Task: estimate the RPBE//r2SCAN+rVV10 result for the reaction N-H* + Zr(NEtMe)4 → N-Zr(NEtMe)3* + HNEtMe (first ligand exchange) on β-phase Si3N4(0001) with surface group densities of 6.0 nm⁻² (NH2) and 6.0 nm⁻² (NH) (1.50 nm² cell) (remark: not checked against measurements; includes a rearrangement after desorption).
Answer: energy of desorption of the gaseous product -1.52 eV

Task: estimate the r2SCAN+rVV10 result for the reaction MoCl5 → MoCl4* + Cl* at a full inhibitor layer of 1,3-dimethylimidazol-2-ylidene (bound by IMe → C5H7N2* + ½ H2; 3.4 per nm²) on bare W(110) slab (1.48 nm² cell) (remark: not checked against measurements; the inhibitors move aside, over an unknown barrier).
Answer: reaction energy with the products still adsorbed, referenced to the separated reactants -3.58 eV

Task: estimate the RPBE result for V_O near the interface of Al2O3 with cation-terminated In0.5Ga0.5As(001) (0.1 Å into the In0.5Ga0.5As from interface 1, the upper cation-terminated (001) face of In0.5Ga0.5As against Al2O3, total charge 0, reaction: the O vacancy + H2 → 2 H on its cations) (remark: one path at one site in one model; an end point may not be fully relaxed; not checked against measurements).
Answer: forward activation energy 2.03 eV

Task: estimate the rev-vdW-DF2//r2SCAN+rVV10 result for the ligand transfer F* + Al(CH3)3 → CH3* + AlF(CH3)2, which hands CH3 to a top Sn atom (originally bonded to 6 F) on SnF4(001) (1.65 nm² cell) (remark: not checked against measurements).
Answer: ΔE_rxn (separated reactants → separated products) -2.07 eV, reaction energy with products still adsorbed, relative to the separated reactants -2.97 eV and ΔE_des of the gaseous product 0.90 eV